First-principles data

[HSE06+D3(BJ)] ScInSb2Se6 (No. 6): volume per atom = 24.9 Å3/atom